{"formula": "chlorinated monoclinic HfO₂(1̄11) with 2.3 terminal and 6.9 bridging Cl per nm²", "case": "recoil ejection of Cl from the surface, θ = 50° from the outward normal, φ random over open azimuths, highest atom Cl bound to the surface by 1 Cl-Hf bond, 1.31 nm² cell, T = 0 K", "xc": "DFT-r2SCAN", "remark": "not checked against measurements", "single-point removal energy of neutral Cl with no geometry optimization [eV]": 5.28}